Q: What does HSE06-D3(BJ)//r2SCAN+rVV10 give for a neutral As atom on Si's site in hydrogen-terminated 4H-SiC(000-1) surface (in-plane supercell area of 0.98 nm²) (remark: r2SCAN+rVV10 missed its lab check; a state is metallic, and so sensitive to the k-mesh; its electronic state is in doubt)?
A: The segregation energy from the sixth atomic layer to the fourth atomic layer (negative if favourable) is 0.05 eV.